[DFT-PBEsol] In2CoNiSb2 (R3m), (11-20) surface, 6.5 Å film: theoretical energy band gap = 0.00 eV
[DFT (r2SCAN)] Mg14NiSn (P-6m2), neutral C interstitial, 32-atom cell (remark: doubtful: the cells may differ in a second way, such as a distortion that only some of them made, so their differences needn't come from the stated change): electronic density of states near the Fermi level (within about 0.4 eV) = 0.353 states/eV per atom
[DFT (LDA)] MgY2Pd3Al4 (P-4m2), neutral Pd vacancy (8-fold site), 40-atom cell: electronic density of states near the Fermi level (within about 0.4 eV) = 0.596 states/eV per atom
[HSEsol] Ti2Pt (I4/mmm, No. 139): electronic density of states near the Fermi level (within about 0.4 eV) = 0.436 states/eV per atom
[MACE-MPA-0 (machine-learned potential)] MnIr2Al4 (R-3m, No. 166): elastic stiffness constant C44 = 60.13 GPa, polycrystalline Poisson's ratio ν (Hill average) = 0.296, longitudinal sound speed in the polycrystalline material = 5.457 km/s, polycrystalline transverse sound velocity = 2.937 km/s, Debye temperature from elastic wave velocities = 395.5 K
[DFT (r2SCAN)] ordered CoGa0.8Al0.2 (P4/mmm, No. 123), (101) surface, 11.1 Å film (remark: doubtful): magnetization M = 0.25 Bohr magnetons per atom
[DFT (LDA)] In7GaTe4Se4 (Pm), Bi substituting for Te (site 1 of 4), 1 in 8 (remark: doubtful: it includes the strain energy of another functional's geometry): energy of substitution = 1.32 eV
[PBEsol+SOC] PoSe3 (Im-3m, No. 229) (remark: doubtful: it includes the strain energy of another functional's geometry): mixing energy relative to Po and Se in the Pm-3m structure = -2.986 meV/atom